Simulation summary

Formula	Space group	System	Theory	Remark	Result
adsorbed HCO → adsorbed CO + adsorbed H on η2-CuAl(001) with Al/Cu termination, lattice axes labelled so that b < c < a	-	-	harmonic transition-state theory on r2SCAN+rVV10//rev-vdW-DF2	the same calculation in rev-vdW-DF2 missed its lab check on barriers	log10 of the forward rate constant in s⁻¹ (200 °C) 5.5; log10 of the forward rate constant in s⁻¹ (300 °C) 7.0; log10 of the forward rate constant in s⁻¹ (400 °C) 8.1; log10 of the backward rate constant in s⁻¹ (300 °C, per site at unit coverages) 11.5
corundum (aluminum(III) oxide)	-	La–C complex (La(Al)–C(Al)), charge -2, spin 1/2, about C1 symmetry, nucleus: Al with 6 O at 1.78 to 2.05 Å, 2.8 Å from the atom with the most spin	DD-PBE0 on HSE06 geometries	-	quadrupole coupling eQVzz/h of ²⁷Al -4.79 MHz; net spin on the atom (in its Voronoi cell) 0.010 electrons
isolated Co atom adsorbed on Cu(111) covered by two pseudomorphic Rh overlayers	-	-	RPBE	not checked against measurements; probably depends on the cell's size; the added element's arrangement is assumed	hopping diffusion barrier in the easiest direction 0.143 eV; hopping diffusion barrier in the second easiest direction 0.143 eV
surface reaction CH₃CH_ads → CH₃_ads + CH_ads at the Al/Ru-terminated (110) surface of RuAl	-	-	rev-vdW-DF2	not checked against measurements	reaction energy (each species adsorbed separately) -0.26 eV
the gas-phase protolysis AlH(CH3)2 + CH3CH(CH3)OH → AlH(CH3CH(CH3)O)(CH3) + CH4	-	-	ωB97M-V//ωB97X-D3(BJ)	-	reaction enthalpy at 298 K -145.9 kJ/mol; Gibbs energy of reaction at 100 °C and 1 bar -129.9 kJ/mol; Gibbs energy of reaction at 200 °C and 1 bar -125.0 kJ/mol; Gibbs energy of reaction at 300 °C and 1 bar -119.8 kJ/mol; Gibbs energy of reaction at 400 °C and 1 bar -114.5 kJ/mol
W on Ga's site near the interface of amorphous Al2O3 on β-Ga2O3(-201)	-	0.3 Å into β-Ga₂O₃ from interface 1	HSE	one site in one model	transition level above valence band of β-Ga2O3 (+3/+2) 2.71 eV; transition level above valence band of β-Ga2O3 (+2/+1) 3.60 eV
aqueous etch step in which water breaks the Si-O bond of the Ti-silicate cluster Si(OH)₃-OTi(OH)₃ with the aid of H₃PO₄	-	3 additional explicit water molecules, 1 M etchant, associative mechanism	PBE0-D3(BJ)/SMD//B3LYP-D4	this method missed its lab check; the metal has fewer neighbors than in many solids, so may react far more easily than its film; the metal may hold too few waters; forms with a further bridge, which can be much lower, were left out	Gibbs energy barrier at 25 °C (largest rise from the reactants or any minimum reached first) 87.4 kJ/mol; log10 of the Eyring rate per bond in s⁻¹ (25 °C, 1 mol/L of etchant) -2.5
InAlP2	P-4m2	Ru on In's site	DD-RSH-CAM	less sure for a partly filled d or f shell	transition level above valence band (+1/0) 0.84 eV; transition level below conduction band (+1/0) 1.54 eV; transition level above valence band (0/-1) 1.42 eV; transition level below conduction band (0/-1) 0.95 eV; transition level above valence band (-1/-2) 2.03 eV; transition level below conduction band (-1/-2) 0.34 eV
the reaction AlH3(N(CH3)3)* → AlH3* + N(CH3)3* on Mo(110) precovered with 2.3 (Cp) per nm²	-	1.75 nm² cell	optB88-vdW//rev-vdW-DF2	the same calculation in rev-vdW-DF2 missed its lab check on clean surfaces' barriers	energy of the transition state relative to the gas-phase reactant -2.29 eV
aluminium (Al)	Fm-3m	ruthenium impurity atoms dissolved	PBEsol on r2SCAN geometries	the same calculation in r2SCAN missed its lab check on differences between solutes	equilibrium activation energy of diffusion by vacancies, from its most stable site 2.68 eV
Al-site W at the commensurate Al₃Sc(111)/TaN(0001) heterointerface, with TaN in the WC structure type and Ta-terminated	-	solute replacing Al, d = 1.1 Å from the interface plane, solute density 1/0.87 nm⁻², coincidence cell 1:4, twist 0°, ε(TaN) = -1.6%, -1.6%	r²SCAN	not checked against measurements; an idealized interface, with no sites tried inside the TaN	segregation energy from a substitutional site in bulk Al3Sc (negative if bound) 0.03 eV
zinc-blende boron nitride	-	Au dopant on a B site	r2SCAN with HSE06 band edges	a charge may not be stable	highest stable charge 2 e
bare Si₀.₂₅Ge₀.₇₅(001)-2×1	-	band of the Si-Si stretch of SiH3 bonded to Si (mixed with the motion of the slab's own bonds; one mode per cell) at the reacting site after the step Si2H6(g) → Si2H5* + H* (at the two atoms of one dimer (bare Si and bare Si)), 2.5 nm² per periodic cell	r2SCAN+rVV10	not checked against measurements; the product may have lower forms	infrared intensity (per cell, field normal to the surface) 0.1 km/mol
In-Ga-Zn oxide (amorphous, 3:2:1 metal atomic ratio)	-	Ga atom (with a share of the trapped electrons; neighbours O at 1.83, 1.88 and 1.95 Å; nearest metal In at 2.63 Å; 2.48 Å from the defect) at an O vacancy (charge 0; the missing O was bonded to 1 In, 1 Ga and 1 Zn; nearest metals Zn at 2.1 Å, In at 2.3 Å, Ga at 2.5 Å, Ga at 2.6 Å and Zn at 3.2 Å)	r²SCAN	a learned potential made the glass	gain of s electrons in the atom's sphere (relative to the same atom without the defect) 0.07
α-cristobalite SiO₂(101) with 4.9 F per nm², after adding 3.7 HF per nm²	-	recoil ejection of OSiF2(OH) from the surface, 1.63 nm² cell, 0 K, initial velocity along the outward normal given to the whole OSiF₂(OH) unit, which is anchored by 1 O-Si bond and whose O sits 2.60 Å below the top atom	RPBE on r2SCAN geometries	not checked against measurements	frozen-atom removal energy (to take neutral OSiF2(OH) far away with every atom frozen) 5.90 eV
dissociation of adsorbed Si₃H₈ into adsorbed SiH₃SiH₂SiH₂ and H on Cl-covered, Si-terminated tetragonal MoSi₂(112) (8.1 Cl nm⁻²)	-	slab cell with a surface area of 1.24 nm²	optB88-vdW//rev-vdW-DF2	the same calculation in rev-vdW-DF2 missed its lab check on clean surfaces' barriers; the surface itself rearranges; the layer has a lower arrangement that the search missed; the layer rearranges into a higher form than its reference, and a lower one may exist; may include a further rebuilding of the surface	activation barrier from the adsorbed reactant 1.78 eV
additional C atom in a-Ru₇₀Ta₃₀	-	in one cell, at the highest saddle of the easiest endless path, with nearby atoms Ru 1.98, Ru 1.98, Ru 2.04, Ru 2.09, Ta 2.21, Ta 2.55 Å away	r²SCAN	a learned potential made the glass; no mode is imaginary here, as the unstable one also moves the host	vibrational frequency of C in the fixed host (lowest of three modes) 198 cm⁻¹; vibrational frequency of C in the fixed host (middle of three modes) 590 cm⁻¹; vibrational frequency of C in the fixed host (highest of three modes) 658 cm⁻¹
orthorhombic (Pca2_1) HfO₂(001) ferroelectric capacitor with Mo(110) electrodes at zero bias	-	8 cation planes thick, bcc Mo strained to fit the film, abrupt single-domain model, polarization counted from cubic fluorite, with 1/2 O added and 1/2 H added for each outermost cation at its top interface, polarized toward the top interface	TASK on r2SCAN+rVV10 geometries	not checked against measurements	out-of-plane electric field in the film (negative if it opposes the polarization) -0.9 MV/cm
amorphous In-Ga oxide (In:Ga = 2:1)	-	O atom (bonded to 2 In and 1 Ga; 3.93 Å from the defect) at an O vacancy (charge +2; the missing O was bonded to 2 In and 1 Ga; nearest metals Ga at 2.1 Å, In at 2.3 Å, In at 2.4 Å, In at 3.4 Å and In at 3.6 Å)	r²SCAN	such values missed their lab check; a learned potential made the glass	quadrupole coupling C_Q of ¹⁷O 3.65 MHz; field-gradient asymmetry η 0.77
atomic N adsorbed on 4H-SiC(000-1), with one H on each top C atom	-	coverage of 1.02 × 10¹⁴ cm⁻²	r2SCAN+rVV10	not checked against measurements; a bond of the surface opens	adsorption energy (negative if bound) -2.15 eV; adsorption energy (against half a free N2 molecule) 2.65 eV
second transition state in the aqueous cleavage of the Si-N bond of Si(OPO(OH)2)(OH)2-NHSiH3 (a cluster model of nitride in phosphoric acid) by two HF	-	3 further explicit waters, etchant at 1 mol/L, its parts already together, associative path; at this point: H transfer	B3LYP-D4/C-PCM	-	Si-N distance (bond to the leaving group) 1.791 Å; magnitude of the imaginary frequency 754 cm-1
wurtzite BeO	P63mc	Au on Be's site	HSE	a further charge may be stable	highest stable charge 2 e; lowest stable charge -3 e
tantalum(IV) carbide (TaC)	Fm-3m	self-supporting film (orientation (110), thickness 1.74 nm), 11 atomic layers thick, [1-10] transport direction, T = 300 K	RPBE on rescaled r2SCAN geometries	not checked against measurements	ballistic conductance per width 15.3 G₀/nm; ballistic conductance per cross-sectional area 0.677 ×10¹⁵ S/m²; ratio to the bulk's ballistic conductance per area 0.639; ratio to the bulk's conductivity (at the same constant relaxation time) 0.374
Th diffusion along the coincidence interface of Ir(111) with N-terminated WC-type TaN(0001)	-	matched at 16:13 surface cells, rotated by 13.9°, TaN strained by 2.7% and 2.7%	GGA-PBEsol	the same calculation in r2SCAN missed its lab check; an idealized interface	activation energy including any defect formation (along [1-21]) 3.86 eV
cubic Y2O3	Ia-3	Al on Y's site next to interstitial O, in its lowest form at each charge	HSE	not checked against measurements	relaxation volume (charge +2, Fermi level at the valence band top) -3.2 Å³; relaxation volume (charge +2, Fermi level at the conduction band bottom) 6.1 Å³; slope of the formation energy with tensile biaxial strain in the (001) plane (charge +2, Fermi level at the valence band top, minimum over orientations) -47 meV/%; slope of the formation energy with tensile biaxial strain in the (001) plane (charge +2, Fermi level at the valence band top, maximum over orientations) 171 meV/%; slope of the formation energy with tensile strain under uniaxial stress along [110] (charge +2, Fermi level at the valence band top, minimum over orientations) -40 meV/%; slope of the formation energy with tensile strain under uniaxial stress along [110] (charge +2, Fermi level at the valence band top, maximum over orientations) 97 meV/%
the gas-phase abstraction NbCl5 + GeH3 → NbCl4 + GeH3Cl	-	-	PW6B95-D3(BJ)//ωB97X-D3(BJ)	the same calculation in ωB97M-V missed its lab check on transition metals' reaction enthalpies	reaction enthalpy at 298 K -127.2 kJ/mol
SiHF2 adsorbed on Si-terminated ZrSi2(021) (axes c < a < b)	-	-	optB88-vdW//rev-vdW-DF2	the same calculation in rev-vdW-DF2 missed its lab check	formation energy (against HF(g), SiH4(g) and H2(g)) -3.45 eV
zinc-blende CdTe	F-43m	vacancy of Te next to a vacancy of Te, in its lowest form at each charge	HSE	not checked against measurements	transition level above the valence band top at a hydrostatic volume change of -1.5% (+2/0) 1.013 eV; transition level above the valence band top at a hydrostatic volume change of +1.5% (+2/0) 1.229 eV; transition level above the valence band top at -2% biaxial strain in the (001) plane in the most favourable orientation (+2/0) 0.935 eV; transition level above the valence band top at +2% biaxial strain in the (001) plane in the most favourable orientation (+2/0) 1.115 eV; transition level above the valence band top at -1% strain under uniaxial stress along [110] in the most favourable orientation (+2/0) 1.042 eV; transition level above the valence band top at +1% strain under uniaxial stress along [110] in the most favourable orientation (+2/0) 1.126 eV
hafnium zirconate (HfZrO₄)	Pc	Sr–Mg complex (Sr(Hf)–Mg(Hf)), polar orthorhombic phase, Hf and Zr in alternate (001) planes, charge 0, atom: Sr with 8 O at 2.37 to 3.01 Å, part of the defect	r2SCAN ΔSCF	such values missed their lab check, which had only other elements	core-level Sr 3d binding-energy shift (relative to Sr on Hf's site at charge -2) 1.90 eV; initial-state part of the Sr 3d shift (relative to Sr on Hf's site at charge -2) 1.86 eV; final-state (screening) part of the Sr 3d shift (relative to Sr on Hf's site at charge -2) 0.04 eV
In-Ga-Zn oxide (amorphous, 1:3:6 metal atomic ratio)	-	O atom (bonded to 2 In and 2 Zn; 3.49 Å from the defect) at an O vacancy with one H 2.9 Å away (charge -1; as H on metal; the missing O was bonded to 1 Ga and 3 Zn; the metals nearest to the vacant site are Zn at 1.7 Å, Ga at 1.7 Å, Zn at 1.7 Å, Zn at 2.6 Å and Zn at 2.9 Å)	r²SCAN	not checked against measurements; a learned potential made the glass; metals trap two of the electrons, and in HSE06 such forms are almost never as stable as charge +1; without the cell's charged background, about 0.2 eV higher per unit of positive charge; with the core hole its sign may differ	initial-state O 1s binding-energy shift (relative to its element's mean in the defect-free film) 0.08 eV; initial-state O 1s binding-energy shift (relative to the same atom without the defect) -0.10 eV
zinc-blende ZnS(110), with one H2S for each top Zn, a third of them split into SH and H	-	recoil ejection of Zn(SH) from the surface, T = 0 K, supercell area 1.22 nm², one trajectory following a 10.83 eV outward normal recoil of the whole Zn(SH) species, with its Zn atom 2.71 Å deeper than the topmost atom and 3 Zn–S bonds to the surface	r2SCAN molecular dynamics	-	magnetic moment within the Zn(SH)'s atomic spheres (at 92.92 fs) 0.00 μB; magnetic moment within the Zn(SH)'s atomic spheres (at 112.72 fs) 0.00 μB; magnetic moment within the Zn(SH)'s atomic spheres (at 134.72 fs) 0.22 μB; magnetic moment within the Zn(SH)'s atomic spheres (at 161.12 fs) 0.27 μB; magnetic moment within the Zn(SH)'s atomic spheres (at 191.92 fs) 0.31 μB; magnetic moment within the Zn(SH)'s atomic spheres (at 229.32 fs) 0.35 μB
an N dangling bond (backed by two Si) with added CH3 near the interface of Si4O5N2 on Si(001)	-	4.5 Å into the amorphous Si4O5N2 from interface 2	HSE	one site in one model; shallow levels aren't counted; a lower structure may be missing	stable charge across the gap of Si 0.00 e